Simulation summary

formula & symmetry & case & functional & remark & result \\
\hline
Mn₂Pd₆Cu & #136 & - & r²SCAN & - & magnetic moment 0.00 μB per atom \\
Hf₃InN & #63 & - & the RPA on formation and cohesion (on r²SCAN's orbitals) & from fcc In & formation energy in the random phase approximation -0.85 eV atom⁻¹ \\
Ta3Mo2Os & P-3m1 & slab: large & RPBE & - & adsorption energy of CO calculated with the RPBE functional -1.777 eV \\
LiMgAlSe₃ & #8 & - & DD-r²SCANH with spin-orbit coupling & - & smallest vertical gap relative to the band gap Eg, both from DD-r2SCANH 0.05 eV \\